Computed values

Cs2ZnHfTe4 (C2/c)
functional: r2SCAN+rVV10
formation energy from the elements: -1.0 eV/atom

PbBi2S4 (R-3m)
functional: r2SCAN+rVV10
crystallographic density Dx: 6.84 g/cm^3
energy above the lowest-energy combination of other phases: 27 meV atom⁻¹
cohesive energy: 3.42 eV/atom
observed: PbBi2S4 (galenobismutite, Pnma): density 7.04 g/cm³

BaI2 (No. 225)
functional: hybrid DFT (HSE06)
computed band-gap energy: 4.5 eV

CaN2Si (No. 61)
functional: DFT (r2SCAN)
magnetization M: 0.0 μB/atom

SeSn2Te (No. 26), temperature: 300
functional: derived from AMSET without the carriers' screening of phonons (r2SCAN's bands fitted to HSE06's, with spin-orbit coupling), and from the phonons' Boltzmann equation (r2SCAN+rVV10)
maximum n-type thermoelectric figure of merit at 600 K (κL scaled from 300 K): 1.48

B8MgSc3 (No. 191), spin-orbit: if heavy
functional: DFT (r2SCAN)
r2SCAN resistivity of a square wire of width 8 nm at 300 K, including any spin-orbit correction: 25.2 uOhm cm

B4C3W5 (No. 187), wavelength: 633, thickness: 10
functional: DFT (r2SCAN)
b* color value (+ yellow, − blue): -2
CIELAB chroma C*ab: 3
total solar absorptance of a smooth, flat surface: 54 %
T_vis (daylight, 10 nm thick film): 25 %
hyperbolic bandwidth: 0.00 eV
reflectivity difference ΔR between polarisations at λ = 633 nm: 8 points

Hg8O24Ti7Zr (No. 146)
functional: r2SCANh, of the electrons alone, at long wavelengths
index of refraction: 2.516
birefringence: 0.038

AlInO3(011) (No. 33)
functional: DFT (r2SCAN)
surface energy γ: 1.1 J/m²

AlInLi2 (No. 216)
functional: r2SCAN, for the best-conducting or the mean polarisation
remark: above a zero of ε1 at 0.53 eV that is too damped to count
lowest plasmon energy (best-conducting or mean polarization): 12.36 eV

β-In2Se3
functional: hybrid DFT (HSE06)
Nv*K* (electrons, HSE06): 10.6
effective mass m* of electrons along the axis of smallest mass from the HSE06 hybrid functional: 0.24 m_0
maximum eigenvalue of the electron effective mass tensor at the HSE06 level: 8.79 m_0
smallest HSE06 direct gap between the first and second conduction bands near the band edge: 2.5 eV
assured electron complexity factor (HSE06): 10.6
assured conduction-band density of states effective mass at the HSE06 level: 1.75 m_0

AgTe2 (P-3m1)
functional: r2SCAN+D4
atomic volume: 26 Å3/atom